Simulation summary

Q: What does r²SCAN give for one copper and one yttrium atom with their lattice sites swapped in tetragonal Cu₂YO₄ in I4₁/a (charge: 0)?
A: The antisite pair formation energy (nearby sites) is 3.36 eV.

Q: What does r2SCAN with HSE06 band edges give for Se substituting for P (Se_P) in marcasite-type RuP₂ in Pnnm (at the defect's most favorable μ limit) (remark: further charges may be stable)?
A: The defect formation energy ΔHD,q (q = +1, EF = EV) is -0.18 eV.

Q: What does HSE give for the trigonal Ir₂SrP₂(0001) surface in P3₂21 (Ir-terminated, with P beneath, from the bulk band edges)?
A: The electron affinity (EA) is 3.73 eV.

Q: What does r2SCAN+rVV10 give for a random solid solution of Cr₀.₂₆₇Pb₀.₇₃₃Te in Fm3̄m?
A: The mean atomic volume is 31.4 Å³ per atom.

Q: What does r²SCAN give for the orthorhombic CoNbAs(001) surface in Pnma (Nb-terminated, with As beneath)?
A: The on-site magnetic moment μ of the outermost Co atoms is 1.54 Bohr magnetons.

Q: What does HSE give for Alᵢ diffusion in fluorite-type CaF₂ (singly positive) (remark: r2SCAN's value in the smaller cell, where this and the later corrections are taken, differs from the larger cell's by 0.22 eV; this method missed its lab check)?
A: The 3D migration barrier is 1.04 eV.

Task: estimate the r²SCAN result for a neutral Pd monovacancy (V_Pd) in cubic PdBaSi in P2₁3 (Pd-rich regime).
Answer: defect formation energy (no ionic relaxation) 2.76 eV and change in total magnetic moment 0.0 Bohr magnetons

Q: What does r²SCAN give for orthorhombic NiZrSb in Pnma?
A: The nearest-neighbour Ni–Sb distance is 2.50 Å and the nearest-neighbour Zr–Ni distance is 2.92 Å.

Task: estimate the r²SCAN result for orthorhombic AlCuTeSe in I2₁2₁2₁.
Answer: computed min. direct gap 1.21 eV and computed band gap with SOC 1.11 eV

Q: What does r2SCAN with HSE06 band edges give for Cr substituting for Zn (Cr_Zn) in monoclinic GaZnAgS₃ in Cm (at the defect's most favorable μ limit)?
A: The formation energy (EF = Eg/2) is 1.28 eV.

Q: What does HSE give for the monoclinic AlGaCu₂Se₂S₂(111̄) surface in C2 (S-terminated, with Ga beneath, from the bulk band edges)?
A: The electron affinity (EA) is 3.87 eV.

Q: What does r²SCAN give for the hexagonal CuLa₃SiS₇(112̄0) surface in P6₃ (terminated by a half layer of Cu₂Si₂S₂, with 2 S beneath)?
A: The Cu surface-atom displacement along the outward normal, referenced to the slab center is -0.33 Å, the Si surface-atom displacement along the outward normal, referenced to the slab center is -0.70 Å and the S surface-atom displacement along the outward normal, referenced to the slab center is -0.09 Å.